First-principles data

single Hf atom on unsupported graphene with a six-carbon hole (one ring) functionalized with H, one per rim atom on all 6 rim atoms / HSE06+rVV10 on r²SCAN+rVV10 geometries (remark: not checked against measurements; a trap on the path costs more to leave) / through-plane migration barrier across the sheet from the landing site 0.95 eV